orthorhombic FeZr3N(110) (space group No. 63) (6.2 Å film) was studied in DFT (r2SCAN), where its work function equals 2.91 eV.
Within MS-B86bl, a film with its surfaces parallel to the (001) planes of VNb2C2 (about 11 Å thick (on the ordered crystal's own axes), with Ta for the outermost V) is found to have a work function of 2.89 eV.
Within DFT-PBEsol, tetragonal WTa3HfC5(110) (space group No. 107) (8.9 Å film) is found to have a work function of 3.67 eV.
Within BLYP, a film with its surfaces parallel to the (11-20) planes of AlAg2Ba (about 11 Å thick (on the ordered crystal's own axes)) is found to have a work function of 2.49 eV.
tetragonal Al5Cu(101) (space group No. 123) (8.2 Å film) was studied in DFT-PBEsol, where its work function equals 3.91 eV.
orthorhombic Mo2C(110) (3.7 Å film) was studied in DFT-PBEsol, where its work function equals 3.66 eV. Experiment gives Mo2C (phase not stated) a work function of 4.74 eV.
Within HSEsol, tetragonal PdIrLa2(110) (space group No. 123) (10.1 Å film) is found to have a work function of 2.74 eV.
tetragonal RhIrBaB2(100) (space group No. 119) (3.9 Å film) was studied in DFT (LDA), where its work function equals 4.30 eV.
Within hybrid DFT (HSE06), a film with its surfaces parallel to the (001) planes of MoTa (about 11 Å thick ({110} on the underlying cubic axes)) is found to have a work function of 4.89 eV.
tetragonal Hg5Mn2(100) (space group No. 127) (9.7 Å film) was studied in DFT (LDA), where its work function equals 3.23 eV.
trigonal Al4CuAg(11-20) (space group No. 156) (5.7 Å film) was studied in hybrid DFT (HSE06) (remark: doubtful: the cells may differ in a second way, such as a distortion that only some of them made, so their differences needn't come from the stated change), where its work function equals 4.30 eV.
rock-salt ZnO(110) (space group No. 225) (7.6 Å film) was studied in DFT-PBEsol, where its work function equals 5.02 eV. Measurements on ZnO (P63mc) find a work function of 4.6 eV (catalyst support, n-type).
Within optPBE-vdW, hexagonal Co3Ru(11-20) (space group No. 187) (6.4 Å film) is found to have a work function of 4.67 eV.
Within r²SCAN+SOC, orthorhombic Pt2B(010) (space group No. 58) (11.2 Å film) is found to have a work function of 5.09 eV.
hexagonal Sn3PtRu2Mg3(10-10) (space group No. 189) (6.5 Å film) was studied in DFT (r2SCAN), where its work function equals 4.36 eV.
Within DFT-PBEsol, a (110) film of ScAuAg (about 7 Å thick) is found to have a work function of 4.18 eV.